First-principles data

PtCu<sub>3</sub> (I4/mmm) by r²SCAN -> length of lattice vector a 3.721 angstrom, unit-cell parameter c 14.49 angstrom, density 12.77 g/cm³, avg. NN distance r<sub>NN</sub> 2.592 angstrom, mean nearest-neighbour (NN) distance of platinum for a coordination number of 12 2.608 angstrom
NbMo<sub>2</sub>Ru<sub>3</sub> (P-6m2) by GGA-PBEsol -> length of lattice vector a 2.762 angstrom, unit-cell parameter c 13.30 angstrom, density 11.11 g/cm³, avg. NN distance r<sub>NN</sub> 2.686 angstrom, mean nearest-neighbour (NN) distance of ruthenium for a coordination number of 12 2.747 angstrom
TiTcPdAl (F-43m) by r²SCAN -> length of lattice vector a 6.134 angstrom, density 8.033 g/cm³, avg. NN distance r<sub>NN</sub> 2.656 angstrom, mean nearest-neighbour (NN) distance of palladium for a coordination number of 8 2.656 angstrom
Co<sub>2</sub>GaGe (Fm-3m) by GGA-PBEsol -> length of lattice vector a 5.716 angstrom, density 9.252 g/cm³, avg. NN distance r<sub>NN</sub> 2.475 angstrom, mean nearest-neighbour (NN) distance of gallium for a coordination number of 8 2.475 angstrom
Mn2N (Pnnm) by GGA-PBEsol -> length of lattice vector a 4.320 angstrom, b 4.680 angstrom, unit-cell parameter c 2.758 angstrom, density 7.379 g/cm³, avg. NN distance r<sub>NN</sub> 1.907 angstrom, mean nearest-neighbour (NN) distance of manganese for a coordination number of 3 1.907 angstrom [observed: Mn2N (phase not stated): density = 6.572 g/cm³ (X-ray density)]
VSe<sub>2</sub>H, two-dimensional crystal by HSE06+D3 -> length of lattice vector a 3.207 angstrom, thickness between the outermost atoms 3.332 angstrom
HfO<sub>2</sub> (Pmn2<sub>1</sub>) by HSE -> length of lattice vector a 3.428 angstrom, b 5.158 angstrom, unit-cell parameter c 3.780 angstrom, density 10.46 g/cm³, avg. NN distance r<sub>NN</sub> 2.074 angstrom, mean nearest-neighbour (NN) distance of hafnium for a coordination number of 7 2.154 angstrom [observed: HfO2 (tetragonal, P42/nmc): density = 10010 kg/m³]
ordered In<sub>0.25</sub>Ga<sub>0.25</sub>Al<sub>0.5</sub>Sb (P222) by r²SCAN -> length of lattice vector a 3.186 angstrom, b 7.808 angstrom, unit-cell parameter c 7.892 angstrom, density 6.137 g/cm³, avg. NN distance r<sub>NN</sub> 2.833 angstrom, mean nearest-neighbour (NN) distance of antimony for a coordination number of 6 2.988 angstrom
CoZnSn (Amm2) by r²SCAN -> length of lattice vector a 4.253 angstrom, b 5.476 angstrom, unit-cell parameter c 8.587 angstrom, density 8.071 g/cm³, avg. NN distance r<sub>NN</sub> 2.506 angstrom, mean nearest-neighbour (NN) distance of tin for a coordination number of 6 2.622 angstrom
TiFeIrGa (F-43m) by HSE -> length of lattice vector a 5.954 angstrom, density 11.51 g/cm³, avg. NN distance r<sub>NN</sub> 2.578 angstrom, mean nearest-neighbour (NN) distance of gallium for a coordination number of 8 2.578 angstrom
ordered Zr<sub>0.5</sub>Ti<sub>0.5</sub>Ge (Pmma) by GGA-PBEsol -> length of lattice vector a 7.612 angstrom, b 3.811 angstrom, unit-cell parameter c 4.722 angstrom, density 6.895 g/cm³, avg. NN distance r<sub>NN</sub> 2.694 angstrom, mean nearest-neighbour (NN) distance of germanium for a coordination number of 12 2.920 angstrom
TaRhCuNi3 (R3m) by r²SCAN -> length of lattice vector a 4.686 angstrom, unit-cell parameter c 11.43 angstrom, density 12.00 g/cm³, avg. NN distance r<sub>NN</sub> 2.461 angstrom, mean nearest-neighbour (NN) distance of nickel for a coordination number of 6 2.340 angstrom
HfAuIn (F-43m) by r²SCAN -> length of lattice vector a 6.422 angstrom, density 12.29 g/cm³, avg. NN distance r<sub>NN</sub> 2.781 angstrom, mean nearest-neighbour (NN) distance of indium for a coordination number of 4 2.781 angstrom
Ti<sub>2</sub>CrCo (P4/mmm) by GGA-PBEsol -> length of lattice vector a 2.953 angstrom, unit-cell parameter c 5.940 angstrom, density 6.625 g/cm³, avg. NN distance r<sub>NN</sub> 2.561 angstrom, mean nearest-neighbour (NN) distance of chromium for a coordination number of 8 2.559 angstrom
PbHfO<sub>3</sub> (Amm2) by r²SCAN -> length of lattice vector a 4.109 angstrom, b 5.827 angstrom, unit-cell parameter c 5.923 angstrom, density 10.16 g/cm³, avg. NN distance r<sub>NN</sub> 2.101 angstrom, mean nearest-neighbour (NN) distance of hafnium for a coordination number of 6 2.080 angstrom
rock-salt SnSe by GGA-PBEsol -> length of lattice vector a 5.951 angstrom, density 6.229 g/cm³, avg. NN distance r<sub>NN</sub> 2.976 angstrom, mean nearest-neighbour (NN) distance of tin for a coordination number of 6 2.976 angstrom [observed: a = 6.02 Å (halite, 298 K); SnSe (Pnma): density = 6.18 g/cm³ (theoretical (fully dense) density)]